With r2SCAN, we obtain for Al4NiPt2Co (space group Pm) a heat of formation of -0.79 eV per atom.
With HSE06@PBE, we obtain for orthorhombic SiSe2 a calculated band gap of 2.35 eV. Experiment gives SiSe2 (phase not stated) a band gap of 2.4 eV.
With PET-OMat-S+D3(BJ) (machine-learned potential), we obtain for rock-salt BaS a B_0 of 43 GPa. When it is measured, the bulk modulus is 55.6 GPa.
With LDA, we obtain for HfNbTiO6 (space group P3m1) a total magnetic moment per atom of 0.11 Bohr magnetons per atom.
Calculations on SnGeSeTe (space group Pm) with HSE06@PBE yield a calculated direct gap E_g,dir of 0.962 eV.
With SevenNet-l3i5 (machine-learned potential), we obtain for NiFeMn2 (space group P4/mmm) (remark: doubtful: it relaxed to a cell whose proportions differ from the given one's by over 8%) a modulus of rigidity (Hill average) of 69.50 GPa, a VRH-averaged elastic modulus E of 181.2 GPa, an elastic constant C11 of 207.5 GPa, an elastic constant C12 of 164.3 GPa, an elastic constant C13 of 106.6 GPa and an elastic constant C33 of 219.8 GPa.
With rev-vdW-DF2, we obtain for Ti2Cl3I3 (space group Amm2) a total magnetic moment per atom of 0.03 Bohr magnetons per atom.
Calculations on ScLa3Br3 (space group Pm-3m) (in the unit cell of La3GaBr3) with PBEsol yield a near-Fermi-level density of states (DOS, window half-width ≈ 0.2 eV) of 1.084 states/eV per atom.
Calculations on Mn3VCu4O8 (space group C2/m) with PBE+U yield a heat of formation of -1.48 eV per atom.
Calculations on RuNi3Si4 (space group R3) with PET-OMat-S (machine-learned potential) yield a modulus of rigidity (Hill average) of 72.37 GPa, a VRH-averaged elastic modulus E of 193.7 GPa, an elastic constant C11 of 282.0 GPa, an elastic constant C12 of 155.4 GPa, an elastic constant C13 of 149.2 GPa and an elastic constant C33 of 324.0 GPa.
With r2SCAN, we obtain for a sheet of TiBr2 (in the unit cell of ZrBr2) an average nearest-neighbor distance of 2.607 Å, a separation of the outermost nuclei along the surface normal of 3.715 Å and a mean distance d_avg of the 10 nearest atoms from the Ti site of 2.900 Å.
Calculations on AlPt3 (space group Pm-3m) (biaxially strained by +1.6% in the (001) plane, cell otherwise fixed) with MEAM (force field) yield a strain-induced change in total energy of 12.94 meV atom⁻¹ and an avg. in-plane stress (+ = tension) of 8.536 GPa.
With PBE, we obtain for zincite (ZnO) (+3% biaxial strain parallel to (11-20)) a strain along the (11-20) plane normal of -2.916 %.
With r2SCAN, we obtain for ZnCd3S2Se2 (space group Cmm2) a m_h* (harmonic average over directions) of 0.317 mₑ.
Calculations on GaSc3N4 (space group Pm-3m) with PET-OMAD-S (machine-learned potential) yield a heat of formation of -1.56 eV per atom.
Calculations on NaTcO4 (space group I41/a) (at 3 GPa) with r2SCAN yield a calculated band gap of 3.02 eV.